DFT results

[ωB97M-V//ωB97X-D3(BJ)] gas-phase electron-impact dissociative ionization e + GeCl4 → GeCl3⁺ + Cl + 2e (remark: not checked against measurements): thermochemical threshold energy at 0 K = 12.26 eV